| Formula | Space group | Case | Method | Result |
|---|---|---|---|---|
| tetragonal Y2Zn2Pb | P4/mbm, #127 | - | PET-OMAD-S (machine-learned potential) | elastic constant C44 48.27 GPa; Poisson's ratio (Hill average) 0.251; longitudinal speed of sound in a polycrystal 3.833 km/s; transverse speed of sound in a polycrystal 2.210 km/s; elastic Debye temperature 258.6 K |
| monoclinic Mn3Pt5 | P2/m, #10 | (001) in-plane biaxial strain of +0.5% | hybrid DFT (HSE06) | calculated band gap 0.00 eV |